derived from the RPA on formation and cohesion (on PBEsol's orbitals) run on TiAs (P6_3/mmc) finished: formation energy of a compound per As atom by the RPA = -1.95 eV